Simulation summary

Crystal & Space group & Case & Functional & Remark & Result \\
\hline
ZrTi2PdNi3P4 & Pm & - & r2SCAN meta-GGA & - & average volume per atom 14 Å³/atom \\
LiBC & No. 194 & (11$\bar{2}$0)-oriented surface, 4.1 Å slab & revTPSS & - & calculated bandgap 0.4 eV \\
Hg3Zn2Te5 & I-4m2 & (100) surface, 8.9 Å film & HISS & - & calculated direct band gap 1.829 eV \\
Pd$_{13}$Si$_2$ & No. 2 & - & vdW-DF2 & doubtful: it includes the strain energy of another functional's geometry & formation energy from the elements -0.1 eV per atom \\
Ba$_2$PdAu$_3$Ga$_4$ & No. 115 & neutral Ba vacancy defect (Vac$_{Ba}$), 30-atom host supercell & r2SCAN meta-GGA & - & average outward breathing displacement of the defect's nearest neighbours -0.051 Å; largest host-atom relaxation distance 0.131 Å \\
CaCdI$_4$ & No. 12 & free-standing 2D crystal, 1 monolayer & HSEsol & - & CBM effective mass 0.43 mₑ \\
HgP2 & Pna21 & (100) surface, 9.8 Å film & DFT (PBEsol) & - & ionization energy 4.8 eV \\
Sc$_3$Rh$_4$Zn & No. 166 & - & r2SCAN meta-GGA & - & average volume per atom 16 Å³/atom \\